cristobalite-like GeSe2 (I-42d), vanadium replacing Ge
functional: r²SCAN+rVV10 with HSE06 band edges
zero phonon line (hole capture at charge -1): 1.31 eV
relaxation energy (hole capture at charge -1): 0.26 eV
mean phonon energy (hole capture at charge -1): 24 meV
lower bound on the Huang Rhys factor (hole capture at charge -1): 10.7
classical barrier to nonradiative capture (hole capture at charge -1): 1.09 eV
emission peak if radiative (hole capture at charge -1): 1.06 eV

ordered Mg0.5Zn0.5Te (I-42d), Te_Zn center
functional: r²SCAN+rVV10 with HSE06 band edges
zero phonon line (hole capture at charge -1): 1.64 eV
relaxation energy (hole capture at charge -1): 0.83 eV
mean phonon energy (hole capture at charge -1): 11 meV
lower bound on the Huang Rhys factor (hole capture at charge -1): 74.1
classical barrier to nonradiative capture (hole capture at charge -1): 0.20 eV
emission peak if radiative (hole capture at charge -1): 0.81 eV

Ba2TmNbO6 (Fm-3m), Tm_Ba center
functional: r²SCAN with HSE06 band edges
remark: further charges may be stable
zero phonon line (hole capture at charge 0): 3.91 eV
relaxation energy (hole capture at charge 0): 0.89 eV
mean phonon energy (hole capture at charge 0): 76 meV
classical barrier to nonradiative capture (hole capture at charge 0): 2.56 eV
emission peak if radiative (hole capture at charge 0): 3.02 eV
emission width at 300 K (hole capture at charge 0): 0.65 eV

antifluorite Na2Se (Fm-3m), interstitial H
functional: r²SCAN+rVV10 with HSE06 band edges
zero phonon line (hole capture at charge 0): 1.68 eV
relaxation energy (hole capture at charge 0): 1.36 eV
mean phonon energy (hole capture at charge 0): 102 meV
lower bound on the Huang Rhys factor (hole capture at charge 0): 13.4
classical barrier to nonradiative capture (hole capture at charge 0): 0.02 eV